Simulation summary

HISS run on an O vacancy near the interface of amorphous HfO2 on amorphous In2O3, 0.6 Å into the amorphous In2O3 from interface 1 (remark: one site in one model; one charge is only metastable; the glass itself may hold the carrier; a lower structure may be missing; the same calculation in HSE06 missed its lab check) finished: defect level (+2/+1) above EV of a-In2O3 = 3.47 eV